Computed values

Formula, Case, Theory, Remark, "Enthalpy minus the summed enthalpies of the isolated reactants, all at 298 K [kJ/mol]"
the reactant complex of the gas-phase oxygen transfer Mo(EtCp)2 + N2O → MoO(EtCp)2 + N2, triplet, PBE0-D3(BJ)//ωB97X-D3(BJ), not checked against measurements, -8.9